{"compound": "SnGe4C", "space_group": "Cm", "method": "r2SCAN", "formation energy [eV per atom]": 0.39}
{"compound": "Fe13Ge3", "space_group": "Pm-3m", "method": "PBEsol", "lattice constant a [angstrom]": 5.627, "measured": "a = 5.763 Å"}
{"compound": "TiNb4(100) surface", "space_group": "C2/m", "system": "6.7 Å film", "method": "PBEsol", "D(E) averaged from about 0.2 eV below to about 0.2 eV above E_F [states/eV per atom]": 1.280}
{"compound": "CrMoCN(11-20) surface", "space_group": "P-3m1", "system": "5.5 Å film", "method": "r2SCAN", "remark": "doubtful: differences from other cells or methods may come from unequal k-meshes, smearings or other settings", "maximum atom-resolved spin moment [μ_B]": 2.017}
{"compound": "AgCuZn2(100) surface", "space_group": "I-4m2", "system": "3.7 Å film", "method": "r2SCAN", "average nearest-neighbour interatomic distance [angstrom]": 2.551, "extent of the slab's atomic coordinates along the surface normal [angstrom]": 2.272, "minimum nearest-neighbour distance [angstrom]": 2.453}
{"compound": "Sc2As(001) surface", "space_group": "P4/nmm", "system": "14.8 Å film", "method": "HSE06", "remark": "doubtful: it includes the strain energy of another functional's geometry", "surface energy γ [J/m2]": 1.16}
{"compound": "ScRhAu2", "space_group": "I4/mmm", "system": "Zr substitutional on Sc (Zr_{Sc}), 1 in 9", "method": "HSE06", "substitution energy [eV]": -0.13}
{"compound": "Y6IrO12", "space_group": "R-3", "method": "PBEsol", "maximum atom-resolved spin moment [μ_B]": 1.137}
{"compound": "ScAsTe", "space_group": "Pnma", "method": "PBEsol", "lowest Γ-point phonon frequency excluding acoustic modes (imaginary reported as negative) [cm^-1]": 79.96}
{"compound": "Ca2CrN3(100) surface", "space_group": "P-1", "system": "4.7 Å film", "method": "TASK", "electron affinity χ [eV]": 1.12}
{"compound": "ScGa3N4", "space_group": "P-43m", "method": "HSE06", "ρ_calc [g/cc]": 5.308, "average nearest-neighbour interatomic distance [angstrom]": 1.979, "average distance between Sc and its 4 nearest neighbours [angstrom]": 2.062, "average distance between Ga and its 4 nearest neighbours [angstrom]": 1.967}
{"compound": "Sr2Ni5PdSn", "space_group": "Cm", "method": "r2SCAN", "bulk modulus B [GPa]": 87}